DFT results

ZnNiCaSr (R3m, #160) was studied in r2SCAN+rVV10, where its interband part of Im ε(ω) at a photon energy of 0.5 eV equals 74, its interband part of Im ε(ω) at a photon energy of 0.75 eV equals 31, its interband part of Im ε(ω) at a photon energy of 1 eV equals 15, its interband part of Im ε(ω) at a photon energy of 1.25 eV equals 17, its interband part of Im ε(ω) at a photon energy of 1.5 eV equals 14 and its interband part of Im ε(ω) at a photon energy of 2 eV equals 10. Ir2RhV3 (P4/mmm, #123) was studied in r²SCAN, where its interband part of Im ε(ω) at a photon energy of 0.5 eV equals 41, its interband part of Im ε(ω) at a photon energy of 0.75 eV equals 29, its interband part of Im ε(ω) at a photon energy of 1 eV equals 26, its interband part of Im ε(ω) at a photon energy of 1.25 eV equals 29, its interband part of Im ε(ω) at a photon energy of 1.5 eV equals 36 and its interband part of Im ε(ω) at a photon energy of 2 eV equals 38. Cu5Lu (F-43m, #216) was studied in r²SCAN, where its interband part of Im ε(ω) at a photon energy of 3 eV equals 8.3 and its interband part of Im ε(ω) at a photon energy of 5 eV equals 7.2. Bi2YSbO8 (Cmmm, #65) was studied in r²SCAN, where its interband part of Im ε(ω) at a photon energy of 0.5 eV equals 6.5, its interband part of Im ε(ω) at a photon energy of 0.75 eV equals 10, its interband part of Im ε(ω) at a photon energy of 1 eV equals 2.0, its interband part of Im ε(ω) at a photon energy of 1.25 eV equals 0.27, its interband part of Im ε(ω) at a photon energy of 1.5 eV equals 0.02 and its interband part of Im ε(ω) at a photon energy of 2 eV equals 0.26. Within r²SCAN, Rh2PrGe2 (I4/mmm, #139) is found to have an interband part of Im ε(ω) at a photon energy of 3 eV of 11 and an interband part of Im ε(ω) at a photon energy of 5 eV of 8.9. Within r²SCAN, In8IrCa2 (P4/mmm, #123) is found to have an interband part of Im ε(ω) at a photon energy of 3 eV of 7.5 and an interband part of Im ε(ω) at a photon energy of 5 eV of 5.5. Within r²SCAN, Zn2YBa (P4/mmm, #123) is found to have an interband part of Im ε(ω) at a photon energy of 0.5 eV of 40, an interband part of Im ε(ω) at a photon energy of 0.75 eV of 34, an interband part of Im ε(ω) at a photon energy of 1 eV of 23, an interband part of Im ε(ω) at a photon energy of 1.25 eV of 16, an interband part of Im ε(ω) at a photon energy of 1.5 eV of 18 and an interband part of Im ε(ω) at a photon energy of 2 eV of 16. Within r²SCAN, Y2Ir3ZnSi4 (P-4m2) is found to have an interband part of Im ε(ω) at a photon energy of 0.5 eV of 79, an interband part of Im ε(ω) at a photon energy of 0.75 eV of 55, an interband part of Im ε(ω) at a photon energy of 1 eV of 34, an interband part of Im ε(ω) at a photon energy of 1.25 eV of 26, an interband part of Im ε(ω) at a photon energy of 1.5 eV of 22 and an interband part of Im ε(ω) at a photon energy of 2 eV of 13.